DFT results

* AuSr2As (Fm-3m): LDA calculated band gap 0.34 eV